First-principles data

formula; space group; case; functional; phonon ⟨Γ/ω⟩ at 300 K (PBEsol, BTE) [%]; ratio of off-diagonal to total phonon thermal conductivity at 300 K in a PBEsol BTE calculation [%]
NiGa12O19; R-3; temperature: 300; Boltzmann equation in PBEsol; 1.69; 9.35